DFT results

Compound & Symmetry & Method & Result \\
\hline
Ti-In-Ga compound Ti6InGa & P-6m2, no. 187 & r2SCAN & R(450 nm) 52 %; R(550 nm) 53 %; R(633 nm) 56 %; R(650 nm) 55 % \\
La-Y-Ni-Al compound LaY2Ni4Al2 & C2/m, no. 12 & r2SCAN & N(EF) 0.67 per eV per atom \\
Y2Zr8O19 & P-4m2 & r2SCAN & theoretical density 5.89 g cm⁻³ \\
Sc-Cu-Al compound Sc2Cu6Al & P-3m1, no. 164 & r2SCAN & theoretical band-gap energy 0.00 eV \\